DFT results

At the PBEsol ΔSCF on HSE06 geometries level, a Si atom (bonded to 2 O at 1.64 Å and 2 Si at 2.34 Å; 1.5 Å into the Si from the interface) in a stack of SiO2 on Si(110) (model 2) (remark: atoms' shifts narrowly missed their lab check; one small model of the interface; the frozen core made Si's shifts 12% too large in test molecules) shows a Si 2p core-level shift with respect to the mean binding energy in the silicon interior of 1.55 eV, a ΔE_B(Si 2p, initial state) relative to the Si interior mean of 0.86 eV and a final-state part of the Si 2p CLS (vs. Si interior mean) of 0.69 eV.